Computed values

Compound, Symmetry, System, Method, Remark, Result
rhombohedral Mg1 Pb3 S3 Se1, "R3m, rhombohedral", "(0001) plane strained biaxially by +4.5%, remaining dimensions unchanged", AM05, -, elastic strain energy 35.41 meV atom⁻¹; direction-averaged in-plane stress σ_ip (positive for tension) 4.827 GPa
tetragonal Pb1 Pd2 Sc2, "P4/mbm, tetragonal", -3% isotropic strain within the (110) plane, HSE06 hybrid DFT, -, elastic strain energy 18.14 meV atom⁻¹; direction-averaged in-plane stress σ_ip (positive for tension) -5.331 GPa
L12 Ni3Sn, "Pm-3m, cubic", "under uniaxial strain of +2.4% in the [001] direction, other dimensions fixed", PET-OMat-S (machine-learned potential), -, elastic strain energy 5.175 meV atom⁻¹; σ_uniaxial (tensile > 0) 5.240 GPa
Rh2O3(II)-type iron sesquioxide, -, "under uniaxial strain of +1% in the [100] direction, other dimensions fixed", rigid-ion Morse (force field), -, elastic strain energy 1.111 meV atom⁻¹; σ_uniaxial (tensile > 0) 3.742 GPa
tetragonal Cd1 Hg3 Te4, "I-42m, tetragonal", +1% isotropic strain within the (100) plane, r2SCAN+rVV10, -, elastic strain energy 0.709 meV atom⁻¹; direction-averaged in-plane stress σ_ip (positive for tension) 0.336 GPa
orthorhombic Al1 O4 W1, "Cmmm, orthorhombic", "(001) plane strained biaxially by +1.5%, remaining dimensions unchanged", MACE-MPA-0 (machine-learned potential), doubtful: it relaxed to a cell whose proportions differ from the given one's by over 8%, elastic strain energy 6.722 meV atom⁻¹; direction-averaged in-plane stress σ_ip (positive for tension) 6.505 GPa
ScTiPd6, P4/mmm, -1% biaxial strain in the (001) plane, DFT (PBEsol), -, elastic strain energy 2.070 meV atom⁻¹; direction-averaged in-plane stress σ_ip (positive for tension) -2.366 GPa
Mg3SnSi2O8, C2/m, +1% biaxial strain in the (100) plane, SevenNet-0 (machine-learned potential), -, elastic strain energy 1.314 meV atom⁻¹; direction-averaged in-plane stress σ_ip (positive for tension) 1.679 GPa
monoclinic Si4 Ti3 V2, "P21/c, monoclinic", -0.75% isotropic strain within the (001) plane, PET-OMat-S (machine-learned potential), -, elastic strain energy 1.750 meV atom⁻¹; direction-averaged in-plane stress σ_ip (positive for tension) -2.595 GPa
TiS, P-6m2, +1.6% biaxial strain in the (11-20) plane, PET-OMAD-S (machine-learned potential), -, elastic strain energy 7.193 meV atom⁻¹; direction-averaged in-plane stress σ_ip (positive for tension) 4.982 GPa
trigonal Ba1 Sn2 Sr1 Zn2, "P-3m1, trigonal", -2.4% isotropic strain within the (0001) plane, MACE-MPA-0 (machine-learned potential), -, elastic strain energy 8.971 meV atom⁻¹; direction-averaged in-plane stress σ_ip (positive for tension) -2.164 GPa
tetragonal Mg2 Pb2 S1 Se3, "P4mm, tetragonal", -1.5% isotropic strain within the (110) plane, SG4, -, elastic strain energy 5.367 meV atom⁻¹; direction-averaged in-plane stress σ_ip (positive for tension) -2.465 GPa
NbAs, I41md, +3.38% shear strain between [001] and [110], HISS, -, elastic strain energy 4.971 meV atom⁻¹; tangential stress 3.065 GPa
orthorhombic Ge1 Ir4 Si1, "Pmn21, orthorhombic", [100]–[001] shear strain: +5.4%, PET-MAD-S 1.6 (machine-learned potential), -, elastic strain energy 13.70 meV atom⁻¹; tangential stress 5.778 GPa
trigonal Al1 Ga1 N2, "P3m1, trigonal", "ε_[0001] = -2.4%, uniaxial", DFT (PBEsol), -, elastic strain energy 6.749 meV atom⁻¹; σ_uniaxial (tensile > 0) -8.004 GPa; hole effective mass m_h* harmonically averaged over directions 0.769 m_0
orthorhombic Ca1 O8 Sr1 Y4, "Amm2, orthorhombic", "(001) plane strained biaxially by +2.4%, remaining dimensions unchanged", r2SCAN meta-GGA, -, elastic strain energy 13.84 meV atom⁻¹; direction-averaged in-plane stress σ_ip (positive for tension) 6.355 GPa